Compound & Space group & Case & Theory & Remark & Computed E_gap [eV] & measured \\
\hline
Ar & Im-3m & at 2 GPa & SCAN0 & - & 11.74 & Ar (solid) at ambient pressure: band gap = 14.2 eV (direct) \\
dolomite CaMgC2O6 & R-3 & - & rVV10 & - & 5.00 & - \\
orthorhombic ordered MgSe0.5Te0.5 & No. 26 & Pm-type order, 67% pairs of dissimilar atoms & DD-RSH-CAM & doubtful: a label or description may not fit the structure that was computed & 3.55 & - \\
monoclinic HfZrTiN3 & No. 11 & - & WC & - & 0.00 & - \\
rhombohedral Ti2CoNiSi2 & No. 160 & - & TM & - & 0.00 & - \\
Ta6Pd7 & R-3m & on the lattice of Ta6Ni7 & LDA & - & 0.00 & - \\
monoclinic LuNiF5 & No. 15 & - & PBEsol+DMFT & - & 7.62 & - \\
tetragonal V3Ta5 & No. 123 & (001)-plane biaxial strain: +2% & r2SCAN & - & 0.00 & - \\
triclinic ordered BeSn0.5Ge0.5P0.5As1.5 & No. 1 & in the Be2SnPbPAs3 lattice & HSE06 & - & 1.36 & - \\
FeCu7 & Fm-3m & - & PBEsol+DMFT & - & 0.00 & - \\
orthorhombic U4B3C5 & No. 25 & - & HSE06 & - & 0.00 & - \\
2H-BaNiO3 & P63/mmc & +2% biaxial strain in the (0001) plane & PBEsol & - & 1.09 & - \\
rhombohedral SrMg2Au2Pb2 & No. 166 & in the SrMg2Au2Sn2 lattice & HSE06 & - & 0.00 & - \\
rhombohedral COTe & No. 160 & uniaxial strain ε = +1% along [11-20] & r2SCAN+D3(BJ) & - & 3.10 & - \\
Nb4Ag3 & P6/mmm & on the lattice of Nb4Cu3 & PBEsol & - & 0.00 & - \\
C12H14N2O2Se4 & P21/c & - & TM & - & 1.17 & - \\